| crystal | symmetry | case | method | ionization potential [eV] | experiment |
|---|---|---|---|---|---|
| WO2F2 | - | two-dimensional crystal | DFT (LDA) | 9.04 | - |
| stishovite (SiO2) | P42/mnm | (001) surface plane, 5.4 Å film | HSE06@PBE | 9.37 | SiO2 (amorphous): ionisation energy 9.4 eV |
| ordered In0.8Ga0.2As0.4Sb0.6(010) | Cm | 6.7 Å film | DFT-r2SCAN | 4.91 | - |
| ordered Mg0.5Zn0.5S0.5Se0.5(11-20) | P3m1 | 8.1 Å film | HSEsol | 6.82 | - |